Computed values

Task: estimate the DFT-r2SCAN result for a copper dopant on a cobalt site in YTi2Co2 (I4/mmm) (1 in every 10 substituted).
Answer: lattice parameter a 4.163 angstrom, cell parameter along the c axis 9.735 angstrom, mean distance between the dopant and its 5 nearest neighbours 2.512 angstrom and lattice volume change on a per-atom basis 0.830 %

Task: estimate the SOGGA result for a (100) slab of Y4Al2O (I4/mmm) (4.5 Å slab).
Answer: density of states N(E) averaged over approximately E_F ± 0.2 eV 0.904 states/eV per atom

Q: What does DFT (LDA) give for Cs2NaLiTe2 (P-4m2)?
A: The calculated largest spacing between adjacent energy levels near the Fermi level is 1.919 eV and the calculated gap between the highest occupied and lowest unoccupied levels is 1.919 eV.

Task: estimate the MS-PBEl result for MgRh2Zn2 (P4/mbm) (remark: doubtful: it includes the strain energy of another functional's geometry).
Answer: heat of formation -0.37 eV/atom